Q³ α-cristobalite SiO2(101) surface (4.9 SiOH nm⁻²), band of the O-H stretch of OH bonded to Hf (one mode per cell) at the reacting site after the step Hf-O-H* + GaMe3 → Hf-O-GaMe2* + CH4 (earlier: HfCl4 binds at O-H and loses Cl as HCl, then H2O replaces the grafted group's Cl with OH, releasing HCl (three times)), A_cell = 1.6 nm² by r2SCAN+rVV10 (remark: such values missed their lab check in r2SCAN+rVV10; the product may have lower forms) => band position (harmonic approximation) 3856 cm^-1, anharmonic vibrational frequency in the Morse approximation 3670 cm^-1, harmonic band position after H → D exchange 2809 cm^-1